Simulation summary

PET-OMat-S (machine-learned potential) gives tetragonal RbMg4As3 (#123) a VRH shear modulus G of 15.18 GPa, an aggregate Young's modulus Y (VRH) of 37.81 GPa, an elastic stiffness constant C11 of 76.17 GPa, an elastic stiffness constant C12 of 11.84 GPa, an elastic stiffness constant C13 of 6.07 GPa and an elastic stiffness constant C33 of 36.86 GPa.
MACE-MPA-0 (machine-learned potential) gives monoclinic Na2Hf2O5 (#12) a VRH shear modulus G of 22.43 GPa, an aggregate Young's modulus Y (VRH) of 58.07 GPa, an isotropic Poisson ratio (VRH) of 0.294, a longitudinal sound speed in the polycrystalline material of 3.799 km s⁻¹, a speed of sound (shear waves, polycrystal) of 2.050 km s⁻¹ and an elastic Debye temperature θD of 266.6 K.
PET-OMat-S (machine-learned potential) predicts that rhombohedral GaAl2BAs4 (#160) has a VRH shear modulus G of 42.74 GPa, an aggregate Young's modulus Y (VRH) of 106.9 GPa, an elastic stiffness constant C11 of 128.1 GPa, an elastic stiffness constant C12 of 43.17 GPa, an elastic stiffness constant C13 of 35.92 GPa and an elastic stiffness constant C33 of 159.8 GPa.
PET-OMat-S (machine-learned potential) gives tetragonal CuNb2Sb3 (#115) a VRH shear modulus G of 60.95 GPa, an aggregate Young's modulus Y (VRH) of 154.7 GPa, an elastic stiffness constant C11 of 151.0 GPa, an elastic stiffness constant C12 of 102.4 GPa, an elastic stiffness constant C13 of 72.32 GPa and an elastic stiffness constant C33 of 209.4 GPa.
PET-MAD-S 1.6 (machine-learned potential) predicts that rhombohedral Sr3VAsO8 (#160) has a VRH shear modulus G of 41.38 GPa, an aggregate Young's modulus Y (VRH) of 107.9 GPa, a maximum zone-centre vibrational frequency of the computational cell of 880.1 cm^-1, an isotropic Poisson ratio (VRH) of 0.304, a longitudinal sound speed in the polycrystalline material of 5.577 km s⁻¹ and a speed of sound (shear waves, polycrystal) of 2.962 km s⁻¹.
SevenNet-l3i5 (machine-learned potential) predicts that tetragonal Zr2CB (#99) has a VRH shear modulus G of 122.7 GPa, an aggregate Young's modulus Y (VRH) of 306.7 GPa, an elastic stiffness constant C11 of 358.1 GPa, an elastic stiffness constant C12 of 174.1 GPa, an elastic stiffness constant C13 of 67.81 GPa and an elastic stiffness constant C33 of 502.0 GPa.
PET-OMat-S (machine-learned potential) gives cubic Si4GeSn3 (#215) a VRH shear modulus G of 37.39 GPa, an aggregate Young's modulus Y (VRH) of 91.77 GPa, an elastic stiffness constant C11 of 91.94 GPa, an elastic stiffness constant C12 of 38.14 GPa, an elastic stiffness constant C44 of 46.62 GPa and an isotropic Poisson ratio (VRH) of 0.227.
PET-MAD-S 1.6 (machine-learned potential) gives trigonal Zr4Si2CN (#164) a VRH shear modulus G of 72.22 GPa, an aggregate Young's modulus Y (VRH) of 186.5 GPa, an elastic stiffness constant C11 of 215.5 GPa, an elastic stiffness constant C12 of 109.0 GPa, an elastic stiffness constant C13 of 120.6 GPa and an elastic stiffness constant C33 of 208.4 GPa.
PET-OMAD-S (machine-learned potential) predicts that cubic Na2AgSn (#216) has a VRH shear modulus G of 15.99 GPa, an aggregate Young's modulus Y (VRH) of 41.83 GPa, an elastic stiffness constant C11 of 46.90 GPa, an elastic stiffness constant C12 of 30.96 GPa, an elastic stiffness constant C44 of 25.42 GPa and an isotropic Poisson ratio (VRH) of 0.308.
DFT-PBEsol gives trigonal GeAl2ZrO6 (#164) a VRH shear modulus G of 63.21 GPa, an aggregate Young's modulus Y (VRH) of 165.8 GPa, an elastic stiffness constant C11 of 203.2 GPa, an elastic stiffness constant C12 of 103.8 GPa, an elastic stiffness constant C13 of 113.6 GPa and an elastic stiffness constant C33 of 260.0 GPa.
PET-OMat-S (machine-learned potential) gives hexagonal BaLaZn4 (#191) a VRH shear modulus G of 11.65 GPa, an aggregate Young's modulus Y (VRH) of 31.41 GPa, an elastic stiffness constant C11 of 62.79 GPa, an elastic stiffness constant C12 of 24.55 GPa, an elastic stiffness constant C13 of 22.07 GPa and an elastic stiffness constant C33 of 49.26 GPa.
DFT-PBEsol gives cubic strontium hexafluorotitanate (#225) a VRH shear modulus G of 20.00 GPa, an aggregate Young's modulus Y (VRH) of 53.39 GPa, an elastic stiffness constant C11 of 141.9 GPa, an elastic stiffness constant C12 of 9.82 GPa and an elastic stiffness constant C44 of 6.27 GPa.
PET-OMat-S (machine-learned potential) predicts that La3AuAl3Si2 (P-62m) has a VRH shear modulus G of 33.97 GPa, an aggregate Young's modulus Y (VRH) of 88.16 GPa, an elastic stiffness constant C11 of 97.18 GPa, an elastic stiffness constant C12 of 57.92 GPa, an elastic stiffness constant C13 of 52.42 GPa and an elastic stiffness constant C33 of 140.1 GPa.
PET-MAD-S 1.6 (machine-learned potential) gives tetragonal SrAg2Au2 (#139) a VRH shear modulus G of 20.74 GPa, an aggregate Young's modulus Y (VRH) of 56.32 GPa, an elastic stiffness constant C11 of 75.68 GPa, an elastic stiffness constant C12 of 54.78 GPa, an elastic stiffness constant C13 of 57.91 GPa and an elastic stiffness constant C33 of 113.3 GPa.
DFT-PBEsol predicts that cubic Sn5Si3 (#215) has a VRH shear modulus G of 31.79 GPa, an aggregate Young's modulus Y (VRH) of 79.91 GPa, an elastic stiffness constant C11 of 85.74 GPa, an elastic stiffness constant C12 of 39.31 GPa, an elastic stiffness constant C44 of 39.23 GPa and an isotropic Poisson ratio (VRH) of 0.257.
PET-OMAD-S (machine-learned potential) gives Ca2PbTe3 (P-3m1) a VRH shear modulus G of 22.48 GPa, an aggregate Young's modulus Y (VRH) of 55.98 GPa, an elastic stiffness constant C11 of 64.39 GPa, an elastic stiffness constant C12 of 17.85 GPa, an elastic stiffness constant C13 of 27.03 GPa and an elastic stiffness constant C33 of 56.45 GPa.
DFT-PBEsol predicts that NaCaAsO4 (I-4) has a VRH shear modulus G of 11.14 GPa, an aggregate Young's modulus Y (VRH) of 30.44 GPa, an elastic stiffness constant C11 of 63.73 GPa, an elastic stiffness constant C12 of 34.81 GPa and an elastic stiffness constant C13 of 30.08 GPa.
PET-OMAD-S (machine-learned potential) gives tetragonal NaAlSe2 (#122) a VRH shear modulus G of 11.09 GPa, an aggregate Young's modulus Y (VRH) of 29.51 GPa, an elastic stiffness constant C11 of 65.18 GPa, an elastic stiffness constant C12 of 25.26 GPa, an elastic stiffness constant C13 of 25.47 GPa and an elastic stiffness constant C33 of 24.09 GPa.
MACE-MPA-0 (machine-learned potential) gives Pt2CuZn5 (I4/mmm) a VRH shear modulus G of 43.27 GPa, an aggregate Young's modulus Y (VRH) of 117.2 GPa, an elastic stiffness constant C11 of 202.1 GPa, an elastic stiffness constant C12 of 86.14 GPa, an elastic stiffness constant C13 of 117.6 GPa and an elastic stiffness constant C33 of 159.9 GPa.
PET-OMAD-S (machine-learned potential) gives orthorhombic Zn3TaVO8 (#36) a VRH shear modulus G of 43.56 GPa, an aggregate Young's modulus Y (VRH) of 115.8 GPa, a maximum zone-centre vibrational frequency of the computational cell of 868.5 cm^-1, a formation energy referenced to the Cmce phases of Zn3V2O8 and Zn3Ta2O8 of 1.247 meV/atom, an isotropic Poisson ratio (VRH) of 0.329 and a longitudinal sound speed in the polycrystalline material of 5.289 km s⁻¹.
PET-OMAD-S (machine-learned potential) gives orthorhombic TaV3CN (#44) a VRH shear modulus G of 89.41 GPa, an aggregate Young's modulus Y (VRH) of 234.9 GPa, an isotropic Poisson ratio (VRH) of 0.314, a longitudinal sound speed in the polycrystalline material of 6.180 km s⁻¹, a speed of sound (shear waves, polycrystal) of 3.220 km s⁻¹ and an elastic Debye temperature θD of 474.6 K.
SevenNet-0 (machine-learned potential) gives trigonal DyMn2O6 (#162) (remark: not the ground state) a VRH shear modulus G of 58.76 GPa, an aggregate Young's modulus Y (VRH) of 154.4 GPa, an elastic stiffness constant C11 of 237.2 GPa, an elastic stiffness constant C12 of 109.2 GPa, an elastic stiffness constant C13 of 97.72 GPa and an elastic stiffness constant C33 of 177.8 GPa.
DFT-PBEsol predicts that tetragonal RbMgAgTe2 (#119) has a VRH shear modulus G of 10.85 GPa, an aggregate Young's modulus Y (VRH) of 28.16 GPa, an elastic stiffness constant C11 of 53.47 GPa, an elastic stiffness constant C12 of 8.94 GPa and an elastic stiffness constant C13 of 12.71 GPa.
PET-OMat-S (machine-learned potential) gives tetragonal Ti4NiCu (#123) a VRH shear modulus G of 53.09 GPa, an aggregate Young's modulus Y (VRH) of 139.8 GPa, an elastic stiffness constant C11 of 199.6 GPa, an elastic stiffness constant C12 of 74.79 GPa, an elastic stiffness constant C13 of 112.3 GPa and an elastic stiffness constant C33 of 150.1 GPa.
DFT-PBEsol gives monoclinic Pb6S5Te (#12) a VRH shear modulus G of 29.49 GPa, an aggregate Young's modulus Y (VRH) of 75.17 GPa, an isotropic Poisson ratio (VRH) of 0.275, a longitudinal sound speed in the polycrystalline material of 3.475 km s⁻¹ and a speed of sound (shear waves, polycrystal) of 1.937 km s⁻¹.
PET-OMat-S (machine-learned potential) predicts that tetragonal TiNb2Si2 (#127) has a VRH shear modulus G of 111.4 GPa, an aggregate Young's modulus Y (VRH) of 275.4 GPa, an elastic stiffness constant C11 of 314.4 GPa, an elastic stiffness constant C12 of 95.26 GPa, an elastic stiffness constant C13 of 113.0 GPa and an elastic stiffness constant C33 of 293.8 GPa.
MACE-MPA-0 (machine-learned potential) predicts that orthorhombic Sr2CuRuFe2Si4 (#21) has a VRH shear modulus G of 52.04 GPa, an aggregate Young's modulus Y (VRH) of 126.5 GPa, an isotropic Poisson ratio (VRH) of 0.215, a longitudinal sound speed in the polycrystalline material of 5.204 km s⁻¹, a speed of sound (shear waves, polycrystal) of 3.135 km s⁻¹ and an elastic Debye temperature θD of 396.2 K.
MACE-MPA-0 (machine-learned potential) gives orthorhombic Ga3AlSbP2N (#25) a VRH shear modulus G of 36.97 GPa, an aggregate Young's modulus Y (VRH) of 95.43 GPa, a maximum zone-centre vibrational frequency of the computational cell of 453.5 cm^-1, a formation energy referenced to the Pmm2 phases of Ga3AlSb3N and Ga3AlP3N of 21.61 meV/atom, an isotropic Poisson ratio (VRH) of 0.291 and an empirically predicted hardness HV of 5.583 GPa.
DFT-PBEsol gives tetragonal Ca5OSe4 (#119) a VRH shear modulus G of 8.84 GPa, an aggregate Young's modulus Y (VRH) of 24.81 GPa, an elastic stiffness constant C11 of 71.30 GPa, an elastic stiffness constant C12 of 37.64 GPa and an elastic stiffness constant C13 of 31.09 GPa.
MACE-MPA-0+D3(BJ) (machine-learned potential) gives monoclinic Hf3Te2SH3Br3 (#8) a VRH shear modulus G of 29.09 GPa, an aggregate Young's modulus Y (VRH) of 70.99 GPa, a maximum zone-centre vibrational frequency of the computational cell of 1166 cm^-1, a formation energy referenced to the R3m phases of HfSHBr and HfTeHBr of 4.553 meV/atom and an isotropic Poisson ratio (VRH) of 0.220.
PET-MAD-S 1.6 (machine-learned potential) predicts that Ti6Al2C (P4/mmm) has a VRH shear modulus G of 69.52 GPa, an aggregate Young's modulus Y (VRH) of 176.2 GPa, an elastic stiffness constant C11 of 228.2 GPa, an elastic stiffness constant C12 of 87.75 GPa, an elastic stiffness constant C13 of 89.63 GPa and an elastic stiffness constant C33 of 161.1 GPa.
PET-MAD-S 1.6 (machine-learned potential) predicts that orthorhombic Ba3Sr3Zn2 (#71) has a VRH shear modulus G of 8.73 GPa, an aggregate Young's modulus Y (VRH) of 21.30 GPa, a maximum zone-centre vibrational frequency of the computational cell of 104.1 cm^-1, a formation energy referenced to the P4/mmm phases of Sr3Zn and Ba3Zn of 3.563 meV/atom, an isotropic Poisson ratio (VRH) of 0.220 and a longitudinal sound speed in the polycrystalline material of 2.545 km s⁻¹.